Calculated properties

| compound | symmetry | system | method | remark | result | experimental value |
|---|---|---|---|---|---|---|
| ScVFe2 | P4/mmm | - | vdW-DF3-opt2 | - | DOS within ~0.2 eV of EF 0.611 states/eV per atom; G_Hill 82.88 GPa; polycrystalline Young's modulus (Hill) 215.4 GPa; C11 351.8 GPa; C12 93.26 GPa; C13 106.7 GPa | - |
| SrAuBiSe₃ | P2₁/m | neutral bismuth vacancy (V_Bi), 24-atom cell, chemical potentials of the pure elements | DFT-HSE06 | doubtful: it includes the strain energy of another functional's geometry | energy of formation 2.17 eV | - |
| ZrAuGa | Pnma | - | N12 | - | DOS within ~0.4 eV of EF 0.430 states/eV per atom | - |
| TiCu₃Zn₄ | P4/mmm | substitutional lithium on the copper site (Li_Cu) (site 3 of 3), 1/12 substitution | DFT-PBEsol | - | DOS within ~0.4 eV of EF 0.489 states/eV per atom | - |
| beta-As2Te3 | R-3m | Cr substituting for Te (3-fold site), 1 in 21 | DFT-HSE06 | doubtful: the moment doesn't fit the electron count, so bands are partly filled on this k-mesh | computed largest eigenvalue gap in the neighborhood of the Fermi level 0.339 eV; computed energy gap between occupied and unoccupied states 0.000 eV; total spin moment per cell 3.75 Bohr magnetons; maximum site-projected spin moment 3.583 Bohr magnetons | undoped As2Te3 (amorphous): optical gap = 0.83 eV (298 K, from (αħω)^1/2 extrapolation) |
| NbRhCoGa | I-4m2 | - | DFT-HSE06 | - | K0 228 GPa | - |
| AgAlSe₂O₈ | C2/m | substitutional sulfur on the selenium site (S_Se), 1/8 substitution | DSH | - | computed largest eigenvalue gap in the neighborhood of the Fermi level 6.307 eV; computed energy gap between occupied and unoccupied states 6.307 eV | - |
| Pd₆AgAlGa | Fmm2 | - | optB88-vdW | doubtful: it includes the strain energy of another functional's geometry | ΔH_mix relative to Pd₆AgAl₂ (Fmmm) and Pd₆AgGa₂ (Fmmm) 0.556 meV/atom | - |
| TiNbMoCo | Imm2 | - | DFT-r2SCAN | - | cell length a 3.211 Å; unit-cell edge length b 4.254 Å; lattice constant c 8.781 Å; calculated density 8.186 g cm⁻³; average distance from each atom to its closest neighbor 2.666 Å; shortest interatomic distance d_min 2.665 Å | - |
| Y2AuP2O | C2/m | (110) surface, 7.7 Å film | DFT-r2SCAN | - | average distance from each atom to its closest neighbor 2.250 Å; height difference between the highest and lowest nuclei in the film 6.495 Å; shortest interatomic distance d_min 2.075 Å | - |
| HfZr₂Co₃ | P-3m1 | (10-10) face, film 11.5 angstroms in thickness | HISS | - | DOS within ~0.2 eV of EF 0.356 states/eV per atom; electron spin polarization in an energy window around EF 28.82 %; maximum site-projected spin moment 1.740 Bohr magnetons | - |
| Al₆PAs₅ | P-4m2 | neutral aluminum vacancy (V_Al) (site 1 of 3), 48-atom cell, chemical potentials of the pure elements | DFT-PBEsol | doubtful: the cells may differ in a second way, such as a distortion that only some of them made, so their differences needn't come from the stated change | energy of formation 4.35 eV | - |